Computed values

compound  symmetry  system  method  remark  result
BaMn2Bi2  I4/mmm  (1 0 1) surface, 8.6 Å slab  HSE06 hybrid DFT  not the ground state  calculated electronic band gap 0.00 eV
BaLaNO  R3m  (11-20) surface, 9.4 Å film  PBEsol+D3  -  CBM depth below vacuum 1.30 eV
Ni6InSb  P4/mmm  neutral point defect Sb(Ni) (next to 8 Ni and 4 Sb), cell size N_atoms = 32  OFR2  doubtful: the average over energy may be far from the value at the Fermi level itself, and can even change the other way  electronic density of states near the Fermi level (within about 0.4 eV) 0.669 states/eV per atom
Mg6SiO8  Fm-3m  neutral point defect v(Mg), 60-atom simulation cell, with respect to the elemental phases  r2SCAN meta-GGA  -  E_form 9.29 eV
ZrTi3Sb2P2  P3m1  -  r2SCAN meta-GGA  -  cell length a 3.695 Å; lattice parameter c 12.74 Å
SrO3  Aea2  -  GGA-PBEsol  -  aggregate shear-wave velocity VS 2.133 km s⁻¹; elastic-constant Debye temperature TD 296.3 K
Cr2AlC  R3m  point defect Ti(Cr) (site 2 of 2), 1 of 14 replaced  HSE06 hybrid DFT  -  electronic density of states near the Fermi level (within about 0.4 eV) 0.401 states/eV per atom
Pd3Se2  R32  (0001) surface, 13.0 Å slab  MS1  -  work function Φ 5.18 eV
CdI2-type SiS2  -  -  M06-HF  -  calculated maximum gap around the Fermi energy 6.739 eV; calculated electronic gap between occupied and empty levels 6.739 eV
FeNi4Zn3  P4/mmm  point defect Ag(Ni) (next to 4 Fe, 4 Ni and 4 Zn), 6.25% Ag-doped  r²SCAN+rVV10  -  electronic density of states near the Fermi level (within about 0.4 eV) 0.471 states/eV per atom; spin polarization P close to the Fermi level -32.55 %; total magnetic moment per cell 14.89 μ_B; maximum atom-resolved spin moment 3.098 μ_B
BeTl2SiTe4  I-42m  (1 0 0) surface, 8.3 Å slab  r2SCAN meta-GGA  -  surface energy per unit area 0.19 J/m²
RbMgAuTe2  C2/m  neutral Rb-on-Au antisite, 30-atom cell, from the pure elements  r2SCAN meta-GGA  -  E_form -1.23 eV
MgMnC2O6  R-3  neutral point defect v(C), cell size N_atoms = 40  B1WC  -  calculated maximum gap around the Fermi energy 2.119 eV; calculated electronic gap between occupied and empty levels 0.000 eV; total magnetic moment per cell 16 μ_B; maximum atom-resolved spin moment 4.533 μ_B
Li3RuO4  P2/c  neutral point defect v(Li) (site 2 of 3), cell size N_atoms = 32  r2SCAN meta-GGA  -  calculated electronic gap between occupied and empty levels 0.142 eV
ZrTi4Ir  C2/m  -  GGA-PBEsol  -  average volume per atom 16.7 Å³/atom
Cs3NaTe4  Immm  (0 1 0) surface, 12.9 Å slab  HSE06 hybrid DFT  -  calculated smallest direct gap 0.767 eV
Ti6PdIn  Pm-3  neutral point defect v(Pd), 32-atom simulation cell, with respect to the elemental phases  HSE06 hybrid DFT  doubtful: it includes the strain energy of another functional's geometry  E_form 4.75 eV
AgCuIn2Te4  I-42m  -  r²SCANh  -  calculated electronic band gap 0.69 eV
Ba2Ru3O10  C2/m  -  GGA-PBEsol  -  enthalpy of formation -1.62 eV atom⁻¹
InSn5  -  (010) film, about 14 Å thick ({110} on the underlying tetragonal axes), with Pb for the outermost Sn  AM05  -  work function Φ 3.34 eV
LaRhGa  P6_3/mmc  -  HSE06 hybrid DFT  -  electronic density of states near the Fermi level (within about 0.4 eV) 0.590 states/eV per atom
CaFeGaO4  Cmcm  neutral point defect v(O) (4-fold site), cell size N_atoms = 28  GGA-PBEsol  doubtful: the moment doesn't fit the electron count, so bands are partly filled on this k-mesh  calculated maximum gap around the Fermi energy 0.409 eV; calculated electronic gap between occupied and empty levels 0.000 eV
MgSc2Si2  P4/mbm  -  GGA-PBEsol  -  reflectivity at 589 nm 52.66 %; real part of the complex refractive index at 589 nm 3.139; optical extinction coefficient at a wavelength of 589 nm 3.064; real part of the complex refractive index at 193 nm 1.348; optical extinction coefficient at a wavelength of 193 nm 2.343
HfZrAg2  P4mm  -  PET-OMAD-S (machine-learned potential)  -  average volume per atom 19.1 Å³/atom